Simulation summary

Formula	Space group	Case	Theory	Remark	Result
UOs$_2$ intermetallic	P6$_3$/mmc	(10$\bar{1}$0) face, 14.0 Å film	HSE06	-	calculated band gap 0.0 eV
CsRbLiDyBr$_6$	Pmmm	-	PBEsol	-	largest spin moment on one atom 4.800 μB
Ba$_6$GaBi$_2$ intermetallic	P$\bar{6}$2m	-	rVV10	doubtful: it includes the strain energy of another functional's geometry	formation energy -0.6 eV per atom
Rb$_3$PtH$_5$ (rubidium platinum hydride)	P4/mbm	Pt-site Ga (Ga$_{Pt}$), 1 in 4	PBEsol	doubtful: two programs disagree under PBEsol	substitution energy 2.2 eV